First-principles data

| formula | space group | measured | functional | remark | heat of formation [eV per atom] |
|---|---|---|---|---|---|
| trigonal GeBiSb₃Se₇ | P3m1 | - | MS2 | doubtful: it includes the strain energy of another functional's geometry | -0.22 |
| rhombohedral Zn₂SnGeO₆ | R3 | - | DFT (PBEsol) | doubtful: it includes the strain energy of another functional's geometry | -1.61 |
| trigonal SnWS₂Se₂ | P3m1 | - | PBE+D3(BJ) | - | -0.36 |
| orthorhombic Mg₃CdS₃Se | Amm2 | - | DFT (PBE) | - | -1.20 |
| delta-gallium selenide | - | GaSe (phase not stated): formation enthalpy = -35 kcal/mol (298 K, combustion calorimetry) | PBE+D3 | - | -0.61 |
| BaMgCd4Sb4 | P2/m | - | DFT (r2SCAN) | - | -0.42 |
| orthorhombic copper gallium sulfide | Pmn2₁ | - | PET-MAD-S 1.6 (machine-learned potential) | - | -0.65 |
| hexagonal Co₂Ni₂SiGe | P6̄m2 | - | DFT (PBE) | - | -0.31 |
| orthorhombic FePtNi | Imm2 | - | MACE-MPA-0 (machine-learned potential) | - | -0.17 |
| Hf3Nb3C4 | P3m1 | - | DFT (PBEsol) | - | -0.59 |
| PbCd3Se2Te2 | Pm | - | DFT (PBE) | - | -0.46 |
| MgZnGe2O6 | R3 | - | DFT (PBEsol) | - | -1.94 |
| monoclinic Hf₂ZrTiSi₄ | Pm | - | TPSS | doubtful: it includes the strain energy of another functional's geometry | -0.88 |
| trigonal Li₂CuClBr₂ | P3m1 | - | DFT (PBE) | - | -1.16 |
| hexagonal CdCu₅ | P6/mmm | - | DFT (r2SCAN) | - | 0.08 |
| tetragonal PbPtHfO₄ | I4mm | - | DFT (PBE) | doubtful: it includes the strain energy of another functional's geometry | -1.41 |